Relaxed structures from a DFT study of the Ga vacancy at the Ga core of the 30° Shockley partial in GaSb (F-43m)

They can include metastable forms and reference structures, such as a clean host or a free molecule. Learned potentials proposed many of the starting structures, and made any amorphous part.

The defect in the dipole's cell (Ga287Sb288, charge -2, net moment 0.8 μB), relaxed in r2SCAN:
575
Lattice="23.1983 -21.2788 1.0439 21.9976 21.2788 -0.9209 0 0 17.3492" pbc="T T T"
Sb 13.515 10.185 -0.386
Ga 31.081 11.057 -0.308
Sb 18.607 6.639 -0.19
Sb 26.14 6.619 -0.15
Ga 21.118 7.513 -0.153
Ga 28.636 7.5 -0.207
Sb 21.087 10.169 -0.175
Sb 28.596 10.153 -0.222
Ga 23.593 11.047 -0.168
Ga 16.04 11.064 -0.249
Sb 16.062 13.727 -0.23
Ga 18.584 14.606 -0.151
Ga 26.091 14.588 -0.168
Sb 23.723 3.083 -0.057
Ga 18.678 3.984 -0.109
Ga 26.219 3.965 -0.08
Sb 23.591 13.704 -0.14
Sb 26.117 17.244 -0.094
Sb 18.641 17.264 -0.069
Ga 21.164 18.154 -0.04
Sb 21.358 -0.448 0.091
Sb 29.066 -0.42 0.107
Ga 23.853 0.43 0.082
Ga 16.462 0.451 0.074
Sb 19.01 -3.984 0.234
Ga 21.506 -3.1 0.205
Sb 14.019 -0.483 0.164
Ga 31.637 0.465 0.159
Ga 14.039 -3.144 0.312
Ga 29.095 -3.076 0.296
Sb 31.696 -7.497 0.437
Ga 11.609 -6.825 0.499
Ga 34.204 -6.526 0.542
Sb 11.627 -4.212 0.508
Sb 34.252 -3.849 0.477
Sb 9.08 -7.588 0.639
Ga 6.605 -3.131 0.767
Ga 36.816 -2.917 0.854
Sb 6.643 -0.454 0.926
Ga 4.204 0.479 1.031
Sb 36.658 -0.262 1.133
Sb 44.568 -0.459 1.171
Ga 42.082 0.438 1.229
Sb 4.556 3.119 1.28
Ga 7.113 3.985 1.354
Sb 7.177 6.647 1.467
Ga 37.213 4.066 1.554
Sb 37.352 6.7 1.629
Ga 9.715 7.504 1.686
Sb 34.893 2.864 1.779
Sb 12.365 3.042 1.836
Ga 32.381 7.547 1.808
Sb 32.347 10.19 1.833
Ga 12.253 11.108 1.755
Sb 14.811 6.636 1.867
Sb 29.9 6.627 1.948
Sb 17.31 10.18 1.933
Sb 10.362 -0.671 2.007
Ga 14.868 3.976 1.966
Ga 29.974 3.968 2.009
Sb 22.379 6.625 2.024
Ga 17.329 7.52 1.963
Ga 24.882 7.502 2.016
Sb 24.845 10.156 1.996
Ga 27.344 11.035 1.954
Ga 19.825 11.056 1.99
Sb 19.836 13.715 2.018
Sb 27.332 13.687 1.98
Ga 22.347 14.597 2.04
Sb 19.952 3.092 2.083
Sb 27.485 3.082 2.089
Ga 22.453 3.97 2.096
Sb 22.396 17.254 2.119
Ga 24.903 18.15 2.102
Sb 25.165 -0.452 2.238
Ga 27.67 0.426 2.206
Ga 22.751 -17.27 2.325
Sb 17.618 -0.449 2.301
Ga 12.735 0.439 2.279
Ga 20.107 0.443 2.258
Sb 20.25 -18.17 2.351
Sb 22.827 -14.612 2.414
Ga 25.338 -13.725 2.428
Ga 22.836 -6.637 2.441
Sb 22.782 -3.983 2.379
Ga 17.757 -3.102 2.403
Ga 25.288 -3.104 2.387
Sb 33.043 -0.258 2.37
Ga 17.841 -13.706 2.473
Sb 17.855 -11.056 2.511
Sb 25.369 -11.065 2.465
Ga 20.35 -10.172 2.464
Ga 27.885 -10.179 2.515
Sb 20.334 -7.519 2.455
Sb 27.889 -7.519 2.496
Ga 15.316 -6.661 2.537
Sb 15.276 -4.008 2.489
Sb 30.398 -3.954 2.488
Ga 32.879 -2.907 2.549
Ga 30.406 -6.614 2.578
Ga 10.336 -3.259 2.615
Sb 32.94 -11.095 2.681
Ga 12.85 -10.221 2.655
Sb 12.835 -7.578 2.691
Sb 35.467 -7.493 2.739
Ga 7.827 -6.716 2.823
Sb 7.841 -4.073 2.881
Ga 37.993 -6.622 2.962
Sb 38.033 -3.96 3.017
Ga 8.1 0.456 2.986
Ga 40.571 -3.104 3.142
Sb 3.041 -0.461 3.206
Ga 38.197 0.477 3.213
Sb 40.709 -0.434 3.331
Ga 0.565 0.452 3.262
Sb 8.426 3.071 3.509
Sb 38.499 3.127 3.657
Ga 33.659 4.05 3.797
Ga 36.107 7.549 3.819
Ga 10.995 3.884 3.929
Sb 10.993 6.575 3.887
Sb 33.614 6.689 3.965
Ga 13.513 7.504 4.009
Sb 13.516 10.184 3.95
Ga 31.097 11.052 4.019
Sb 18.602 6.631 4.148
Ga 28.643 7.511 4.117
Sb 28.602 10.164 4.112
Ga 16.036 11.074 4.086
Sb 16.049 13.743 4.1
Sb 16.158 3.091 4.178
Sb 31.212 3.089 4.182
Ga 18.672 3.974 4.231
Ga 26.217 3.965 4.244
Sb 26.148 6.621 4.181
Ga 21.113 7.509 4.184
Sb 21.088 10.167 4.16
Ga 23.596 11.048 4.168
Sb 23.603 13.706 4.194
Ga 18.573 14.611 4.183
Ga 26.107 14.593 4.166
Sb 26.155 17.253 4.239
Ga 31.345 0.409 4.25
Sb 23.725 3.085 4.274
Sb 18.625 17.271 4.26
Ga 21.145 18.157 4.296
Sb 21.406 -0.451 4.411
Sb 28.861 -0.459 4.431
Ga 16.299 0.447 4.44
Ga 23.895 0.433 4.392
Sb 23.987 -18.164 4.484
Ga 18.997 -17.275 4.533
Ga 26.508 -17.265 4.503
Ga 21.516 -3.104 4.538
Sb 19.072 -14.616 4.622
Sb 26.589 -14.608 4.599
Ga 21.571 -13.726 4.59
Sb 21.596 -11.067 4.629
Ga 24.102 -10.184 4.63
Sb 24.091 -7.528 4.619
Ga 19.076 -6.645 4.626
Ga 26.603 -6.65 4.648
Sb 19.023 -3.992 4.568
Sb 26.557 -3.994 4.58
Ga 29.069 -3.107 4.612
Sb 13.799 -0.479 4.555
Ga 29.115 -13.728 4.67
Sb 29.153 -11.064 4.696
Ga 16.601 -10.187 4.692
Sb 16.583 -7.537 4.689
Ga 14.013 -3.125 4.654
Sb 14.115 -11.094 4.788
Ga 31.679 -10.179 4.824
Sb 31.694 -7.505 4.772
Ga 11.547 -6.65 4.845
Sb 34.217 -3.894 4.767
Ga 34.214 -6.571 4.881
Sb 11.524 -3.98 4.861
Sb 9.074 -7.578 4.975
Ga 6.667 -3.145 5.097
Ga 36.765 -3.098 5.204
Sb 6.91 -0.479 5.203
Ga 4.409 0.451 5.322
Sb 44.449 -0.45 5.505
Sb 37.085 -0.436 5.509
Ga 41.949 0.452 5.544
Sb 4.585 3.108 5.606
Ga 7.128 3.978 5.674
Sb 7.188 6.643 5.793
Ga 37.351 4.05 5.884
Ga 34.802 0.698 5.995
Sb 37.352 6.693 5.973
Ga 9.722 7.5 6.018
Sb 34.828 3.294 6.078
Ga 12.255 11.097 6.095
Sb 12.328 3.026 6.191
Sb 14.801 6.621 6.21
Ga 32.37 7.543 6.153
Sb 32.346 10.188 6.173
Ga 14.85 3.954 6.312
Ga 29.942 3.985 6.322
Sb 29.886 6.638 6.287
Ga 17.322 7.511 6.299
Ga 24.885 7.499 6.348
Sb 17.308 10.174 6.262
Sb 24.845 10.153 6.332
Ga 27.343 11.029 6.292
Ga 19.825 11.053 6.323
Sb 19.84 13.713 6.343
Sb 27.327 13.68 6.324
Sb 19.958 3.09 6.417
Sb 27.463 3.084 6.427
Ga 22.458 3.968 6.432
Sb 22.383 6.623 6.359
Ga 22.351 14.598 6.367
Sb 22.404 17.256 6.439
Ga 24.911 18.158 6.422
Sb 17.651 -0.454 6.572
Sb 25.111 -0.46 6.598
Sb 32.549 -0.463 6.557
Ga 20.134 0.441 6.554
Ga 27.594 0.43 6.573
Sb 20.223 -18.168 6.687
Ga 22.735 -17.271 6.662
Sb 22.771 -3.991 6.722
Ga 17.76 -3.107 6.727
Ga 25.275 -3.112 6.727
Sb 22.816 -14.614 6.751
Ga 17.846 -13.712 6.81
Ga 25.327 -13.723 6.766
Sb 25.363 -11.066 6.802
Ga 20.347 -10.179 6.805
Sb 20.326 -7.525 6.799
Sb 27.88 -7.527 6.833
Ga 22.828 -6.645 6.783
Sb 15.279 -4.014 6.808
Sb 30.367 -3.978 6.828
Ga 12.579 0.427 6.777
Sb 17.849 -11.061 6.852
Ga 27.881 -10.187 6.855
Ga 15.321 -6.666 6.861
Ga 30.4 -6.64 6.917
Ga 32.902 -3.097 6.904
Sb 32.941 -11.1 7.018
Ga 12.848 -10.226 6.954
Sb 12.838 -7.585 6.956
Sb 35.469 -7.505 7.088
Ga 10.307 -3.255 7.139
Ga 7.821 -6.727 7.167
Ga 37.995 -6.637 7.314
Sb 7.819 -4.087 7.253
Sb 38.028 -3.968 7.4
Ga 40.574 -3.113 7.486
Sb 3.078 -0.45 7.452
Ga 0.592 0.455 7.516
Ga 7.938 0.48 7.488
Sb 40.713 -0.444 7.728
Sb 10.294 -0.664 7.753
Ga 38.213 0.487 7.833
Sb 8.39 3.09 7.863
Sb 38.494 3.139 8.058
Sb 10.985 6.58 8.229
Ga 36.107 7.564 8.171
Ga 10.975 3.893 8.279
Ga 33.612 4.044 8.338
Sb 33.613 6.691 8.317
Ga 13.509 7.502 8.349
Sb 13.518 10.179 8.289
Ga 16.042 11.06 8.42
Ga 31.082 11.053 8.352
Sb 16.066 13.726 8.436
Sb 16.178 3.087 8.514
Sb 31.161 3.119 8.516
Sb 18.61 6.636 8.482
Sb 26.137 6.619 8.523
Ga 21.121 7.511 8.52
Ga 28.632 7.502 8.466
Sb 21.089 10.167 8.496
Sb 28.595 10.154 8.452
Ga 23.595 11.045 8.504
Sb 23.592 13.703 8.531
Ga 18.589 14.601 8.515
Ga 26.092 14.587 8.503
Sb 23.718 3.081 8.618
Ga 18.681 3.981 8.565
Ga 26.212 3.965 8.593
Sb 26.118 17.243 8.576
Sb 18.649 17.259 8.59
Ga 21.171 18.155 8.625
Ga 16.469 0.45 8.75
Ga 31.322 0.477 8.709
Sb 23.994 -18.165 8.807
Ga 26.517 -17.268 8.825
Sb 14.023 -0.483 8.84
Sb 21.352 -0.452 8.765
Sb 28.857 -0.46 8.755
Ga 23.845 0.428 8.751
Ga 19.005 -17.274 8.883
Sb 26.593 -14.611 8.926
Ga 21.571 -13.728 8.931
Sb 19.007 -3.988 8.909
Sb 26.551 -3.994 8.917
Ga 21.503 -3.104 8.879
Sb 19.069 -14.615 8.967
Ga 29.121 -13.74 9.001
Sb 21.596 -11.071 8.968
Sb 29.154 -11.073 9.033
Ga 16.591 -10.187 9.032
Ga 24.103 -10.186 8.97
Sb 16.567 -7.535 9.031
Sb 24.093 -7.53 8.957
Ga 26.604 -6.651 8.988
Ga 19.062 -6.643 8.967
Ga 14.04 -3.144 8.987
Ga 29.064 -3.111 8.965
Sb 14.093 -11.065 9.126
Sb 31.689 -7.511 9.116
Ga 31.679 -10.186 9.163
Ga 11.61 -6.826 9.174
Ga 34.211 -6.581 9.226
Sb 11.628 -4.213 9.184
Sb 34.23 -3.899 9.153
Sb 9.081 -7.591 9.308
Ga 6.606 -3.132 9.438
Ga 36.778 -3.035 9.583
Sb 6.642 -0.455 9.591
Ga 4.203 0.479 9.691
Sb 44.568 -0.455 9.813
Ga 42.085 0.448 9.863
Sb 36.904 -0.381 10.011
Sb 4.556 3.118 9.951
Ga 7.113 3.984 10.027
Sb 7.177 6.646 10.142
Ga 37.309 4.056 10.28
Sb 37.35 6.694 10.322
Ga 9.715 7.5 10.362
Ga 12.257 11.094 10.433
Sb 12.365 3.042 10.511
Sb 34.827 3.22 10.511
Sb 14.813 6.634 10.543
Ga 32.357 7.574 10.493
Sb 32.34 10.21 10.506
Ga 14.869 3.974 10.641
Sb 29.888 6.634 10.63
Ga 17.331 7.516 10.634
Sb 17.313 10.175 10.602
Ga 27.344 11.035 10.631
Sb 10.361 -0.67 10.681
Ga 29.953 3.978 10.721
Sb 22.381 6.624 10.701
Ga 24.884 7.5 10.694
Sb 24.845 10.156 10.672
Ga 19.828 11.053 10.661
Sb 19.841 13.711 10.686
Sb 27.331 13.687 10.655
Ga 22.35 14.596 10.71
Sb 19.954 3.091 10.76
Sb 27.468 3.085 10.772
Ga 22.457 3.969 10.777
Sb 22.399 17.254 10.787
Ga 24.905 18.151 10.772
Sb 25.126 -0.458 10.928
Sb 32.514 -0.438 10.899
Ga 20.117 0.442 10.941
Ga 27.611 0.432 10.917
Sb 20.25 -18.169 11.024
Ga 22.753 -17.27 10.993
Sb 17.625 -0.448 10.979
Ga 12.735 0.438 10.953
Sb 22.825 -14.614 11.087
Ga 25.337 -13.729 11.102
Sb 25.365 -11.07 11.14
Ga 20.348 -10.178 11.141
Sb 20.328 -7.525 11.131
Ga 22.83 -6.643 11.118
Sb 22.774 -3.989 11.057
Ga 17.758 -3.101 11.079
Ga 25.278 -3.111 11.07
Ga 17.844 -13.711 11.156
Sb 17.85 -11.061 11.188
Ga 27.881 -10.19 11.191
Sb 27.876 -7.531 11.172
Ga 15.316 -6.661 11.212
Sb 15.276 -4.007 11.164
Sb 30.352 -3.984 11.175
Ga 32.862 -3.062 11.246
Ga 12.851 -10.222 11.333
Ga 30.393 -6.643 11.26
Ga 10.335 -3.258 11.289
Sb 32.941 -11.099 11.359
Sb 12.835 -7.579 11.367
Sb 35.479 -7.507 11.426
Ga 34.817 0.709 11.368
Ga 7.826 -6.717 11.495
Ga 38.011 -6.651 11.642
Sb 7.839 -4.073 11.554
Sb 38.066 -3.992 11.722
Ga 8.094 0.454 11.659
Ga 40.611 -3.126 11.817
Sb 3.046 -0.46 11.865
Ga 0.574 0.455 11.916
Sb 40.882 -0.47 12.025
Ga 38.414 0.398 12.102
Sb 8.424 3.07 12.183
Sb 38.535 3.085 12.383
Ga 36.116 7.554 12.521
Ga 10.994 3.882 12.604
Sb 10.993 6.573 12.563
Sb 13.518 10.18 12.63
Ga 33.641 4.166 12.688
Sb 33.594 6.775 12.663
Ga 13.513 7.501 12.685
Ga 31.093 11.059 12.702
Sb 18.602 6.632 12.823
Ga 28.643 7.511 12.81
Sb 21.087 10.168 12.836
Sb 28.601 10.164 12.791
Ga 23.595 11.049 12.843
Ga 16.041 11.059 12.758
Sb 16.063 13.722 12.779
Ga 26.105 14.595 12.841
Sb 16.158 3.091 12.854
Sb 31.222 3.09 12.87
Ga 18.673 3.975 12.907
Ga 26.223 3.964 12.943
Sb 26.148 6.62 12.863
Ga 21.114 7.51 12.86
Sb 23.601 13.708 12.87
Ga 18.585 14.595 12.858
Sb 18.644 17.251 12.943
Sb 26.151 17.255 12.914
Sb 23.729 3.085 12.959
Ga 21.158 18.151 12.971
Sb 28.833 -0.453 13.126
Sb 21.413 -0.448 13.102
Ga 16.3 0.447 13.115
Ga 23.906 0.435 13.103
Ga 31.309 0.412 13.1
Sb 23.989 -18.162 13.154
Ga 19.014 -17.274 13.218
Ga 26.51 -17.264 13.173
Sb 19.024 -3.99 13.244
Ga 21.517 -3.101 13.218
Sb 13.799 -0.478 13.23
Sb 19.079 -14.615 13.304
Sb 26.592 -14.607 13.273
Ga 21.578 -13.725 13.267
Ga 29.117 -13.727 13.344
Sb 21.598 -11.067 13.306
Ga 24.104 -10.183 13.306
Sb 24.091 -7.527 13.295
Ga 19.078 -6.643 13.303
Ga 26.602 -6.648 13.328
Sb 26.554 -3.993 13.26
Ga 14.012 -3.124 13.328
Ga 29.064 -3.101 13.317
Sb 29.156 -11.062 13.373
Ga 16.605 -10.181 13.371
Sb 16.585 -7.532 13.365
Sb 14.121 -11.089 13.466
Ga 31.682 -10.176 13.501
Sb 31.701 -7.499 13.452
Ga 11.546 -6.646 13.519
Sb 11.523 -3.978 13.535
Sb 34.25 -3.874 13.47
Ga 34.222 -6.557 13.555
Sb 9.071 -7.572 13.65
Ga 6.664 -3.145 13.771
Ga 36.827 -3.069 13.896
Sb 6.903 -0.479 13.877
Ga 34.932 0.698 13.893
Ga 4.399 0.452 13.997
Sb 44.523 -0.46 14.184
Ga 42.055 0.452 14.248
Sb 37.24 -0.459 14.309
Sb 4.582 3.109 14.281
Ga 7.126 3.978 14.348
Sb 7.188 6.643 14.468
Ga 37.355 4.036 14.593
Sb 37.367 6.683 14.661
Ga 9.722 7.502 14.693
Sb 34.879 3.206 14.782
Ga 12.253 11.109 14.768
Sb 12.326 3.026 14.865
Sb 14.8 6.621 14.886
Ga 32.363 7.571 14.871
Sb 17.308 10.173 14.942
Sb 32.342 10.209 14.861
Ga 14.848 3.954 14.987
Ga 29.977 3.966 15.038
Sb 22.382 6.625 15.036
Sb 29.894 6.627 14.971
Ga 17.321 7.512 14.975
Ga 24.884 7.501 15.028
Sb 24.843 10.155 15.009
Ga 27.342 11.032 14.97
Ga 19.825 11.052 15.001
Sb 19.84 13.711 15.028
Sb 27.325 13.682 15
Ga 22.35 14.597 15.046
Sb 19.957 3.093 15.094
Sb 27.488 3.081 15.118
Ga 22.458 3.971 15.112
Sb 22.403 17.255 15.123
Ga 24.91 18.158 15.102
Sb 17.649 -0.452 15.249
Sb 32.797 -0.355 15.197
Ga 20.131 0.443 15.236
Ga 22.747 -17.266 15.337
Sb 25.158 -0.449 15.302
Ga 27.662 0.43 15.322
Sb 20.243 -18.163 15.371
Sb 22.826 -14.608 15.428
Ga 25.335 -13.716 15.441
Sb 22.779 -3.983 15.399
Ga 17.76 -3.105 15.402
Ga 25.283 -3.103 15.412
Ga 17.851 -13.706 15.49
Sb 17.856 -11.056 15.529
Sb 25.37 -11.058 15.477
Ga 20.352 -10.173 15.482
Ga 27.888 -10.174 15.53
Sb 20.332 -7.52 15.475
Sb 27.894 -7.513 15.508
Ga 15.322 -6.662 15.536
Ga 22.834 -6.638 15.46
Sb 15.279 -4.011 15.482
Sb 30.4 -3.945 15.508
Ga 12.575 0.427 15.451
Ga 12.848 -10.216 15.629
Sb 12.838 -7.577 15.628
Ga 30.412 -6.61 15.592
Ga 32.924 -3.002 15.58
Sb 32.943 -11.097 15.695
Sb 35.47 -7.491 15.768
Ga 7.819 -6.725 15.846
Ga 10.305 -3.254 15.814
Sb 7.816 -4.085 15.93
Ga 38.005 -6.649 15.985
Sb 38.048 -3.997 16.08
Sb 3.087 -0.45 16.142
Ga 40.587 -3.123 16.159
Ga 0.605 0.454 16.221
Ga 7.93 0.479 16.165
Sb 10.289 -0.663 16.428
Sb 40.827 -0.465 16.401
Sb 8.387 3.09 16.538
Ga 38.352 0.415 16.601
Sb 38.522 3.107 16.748
Ga 36.109 7.583 16.841
Sb 10.984 6.581 16.904
Ga 10.973 3.893 16.953
Sb 33.64 6.662 16.984
Ga 13.507 7.507 17.022
Ga 33.731 4.007 17.086
Sb 16.176 3.088 17.188
Sb 31.249 3.103 17.2
Sb 23.997 -18.162 17.488
Ga 26.518 -17.266 17.502
Ga 19 -17.267 17.562
Sb 19.082 -14.61 17.643
Sb 26.595 -14.608 17.602
Ga 21.578 -13.72 17.607
Sb 21.606 -11.062 17.643
Ga 24.111 -10.175 17.645
Sb 24.107 -7.517 17.631
Ga 19.065 -6.637 17.641
Sb 26.58 -3.973 17.59
Ga 29.122 -13.735 17.676
Sb 29.157 -11.067 17.708
Ga 16.596 -10.178 17.706
Sb 16.571 -7.528 17.704
Ga 26.619 -6.631 17.662
Sb 14.098 -11.051 17.795
Ga 31.68 -10.173 17.835
